Compound; System; Functional; Remark; Result
hydroxylated m-HfO2(-111) with 2.3 terminal and 2.3 bridging OH groups per nm²; "band of the Zr-O stretch of O bonded to two Hf and Zr (mixed with the skeletal bend at Hf bonded to Cl and six O; one mode per cell) at the reacting site after the step O-H* + ZrCl4 → O-ZrCl3* + HCl, computational cell 1.3 nm² in area"; r2SCAN+rVV10; the product may have lower forms; "average interatomic distance in the bonds that stretch 1.996 Å; Cartesian interatomic force constant along the bond 11.1 eV/Å²; relative weight of the specified vibration in the band 34 %"
α-cristobalite SiO2(101) with 4.9 single silanols per nm²; "band of the antisymmetric Si-C stretch of CH3 bonded to Si (mixed with the rock of CH3 bonded to Si; one mode per cell) at the reacting site before the step O-SiMe3* + GaMe3 → O-GaMe2* + SiMe4 (earlier: SiMe3(NMe2) binds at O-H and loses NMe2 as HNMe2), 1.6 nm² cell"; r2SCAN+rVV10; "not checked against measurements; less sure, as it couples to atoms that were held"; IR intensity per cell from the dynamic dipole normal to the surface 0.1 km/mol